Simulation summary

| Compound | System | Theory | Remark | Result |
|---|---|---|---|---|
| (1̄11)-oriented monoclinic HfO₂ after surface hydroxylation (2.3 × 10¹⁴ terminal and 2.3 × 10¹⁴ bridging OH groups/cm²) | Hf atom (in HHfI2O; bonded to O and 2 I, and to 3 O of the surface) of the adsorbed product of the step O-HfI3* + H2O → O-HfI2(OH)* + HI (earlier: HfI4 binds at O-H and loses I as HI), adsorbed at a surface density of 0.76 × 10¹⁴ per cm² | HSE06 ΔSCF on r²SCAN+rVV10 geometries | its lab check passed, but had no case like this; its calibration, in a metal, may not carry over; the product may have lower forms; less sure for a transition metal in a compound | Hf 4f7/2 XPS peak position on a binding-energy scale zeroed at the adsorbate-free surface's vacuum level and calibrated with one measured line 21.90 eV |
| silanol-terminated SiO₂ (α-cristobalite, (101) face) with 4.9 single ≡Si–OH sites per nm² | Hf atom (in C8H21HfN2; bonded to H and 2 N, and to 2 O of the surface) of the adsorbed product of the step O-Hf(NEt2)3* → O-HfH(NEt2)2* + EtN=CHMe (earlier: Hf(NEt2)4 binds at O-H and loses NEt2 as HNEt2), adsorbed at a surface density of 0.61 × 10¹⁴ per cm² | PBEsol ΔSCF on r²SCAN+rVV10 geometries | its lab check passed, but had no case like this; its calibration, in a metal, may not carry over; the product may have lower forms; less sure for a transition metal in a compound | Hf 4f7/2 XPS peak position on a binding-energy scale zeroed at the adsorbate-free surface's vacuum level and calibrated with one measured line 20.58 eV |
| bare TiN(100) | Hf atom (in C9H24HfN3; bonded to 3 N, and to N of the surface) of the adsorbed product of the step Hf(NEtMe)4 → Hf(NEtMe)3* + NEtMe*, coverage 0.86 per nm² | r²SCAN ΔSCF on r²SCAN+rVV10 geometries | its lab check passed, but had no case like this; its calibration, in a metal, may not carry over; the product may have lower forms; less sure for a transition metal in a compound | Hf 4f7/2 core-electron binding energy (CEBE) from E_F on a scale anchored to one measured line 15.77 eV |
| β-Si₃N₄ (0001) with surface densities of 6.0 nm⁻² for NH₂ and 6.0 nm⁻² for NH | Hf atom (bonded to 4 Cl, and to N of the surface) of intact adsorbed HfCl4, adsorbed at a surface density of 0.67 × 10¹⁴ per cm² | HSE06 ΔSCF on r²SCAN+rVV10 geometries | its lab check passed, but had no case like this; its calibration, in a metal, may not carry over; less sure, as electrons probably drifted into a level that the hole pulls down; less sure for a transition metal in a compound | Hf 4f7/2 XPS peak position on a binding-energy scale zeroed at the adsorbate-free surface's vacuum level and calibrated with one measured line 21.69 eV |